| compound | space group | functional | result |
|---|---|---|---|
| Br<sub>2</sub>CSc<sub>2</sub> | No. 164 | r2SCAN+rVV10 | mean Bader charge (Sc) 1.79 e; mean Bader charge (C) -2.19 e; mean Bader charge (Br) -0.69 e |
| BAM (aluminium magnesium boride) | - | r2SCAN | mean Bader charge (Mg) 1.69 e; mean Bader charge (Al) 2.40 e; mean Bader charge (B) -0.29 e |
| Sb<sub>2</sub>SnTi<sub>5</sub> | No. 140 | r2SCAN | mean Bader charge (Ti) 0.95 e; mean Bader charge (Sn) -1.34 e; mean Bader charge (Sb) -1.71 e |
| Am<sub>2</sub>CePo<sub>3</sub> | No. 71 | r2SCAN+rVV10 | mean Bader charge (Ce) 1.48 e; mean Bader charge (Am) 1.21 e; mean Bader charge (Po) -1.30 e |
| YbSb2S4 | Pnma | r2SCAN | mean Bader charge (Yb) 1.75 e; mean Bader charge (Sb) 1.14 e; mean Bader charge (S) -1.01 e |
| Ag<sub>6</sub>Al<sub>5</sub> | No. 8 | r2SCAN | mean Bader charge (Ag) -0.56 e; mean Bader charge (Al) 0.68 e |
| AlLaO<sub>6</sub>U | No. 163 | r2SCAN | mean Bader charge (La) 2.28 e; mean Bader charge (Al) 2.59 e; mean Bader charge (U) 2.97 e; mean Bader charge (O) -1.31 e |
| CuLi<sub>3</sub>Na<sub>2</sub>O<sub>4</sub> | No. 12 | r2SCAN | mean Bader charge (Na) 0.85 e; mean Bader charge (Li) 0.88 e; mean Bader charge (Cu) 1.12 e; mean Bader charge (O) -1.37 e |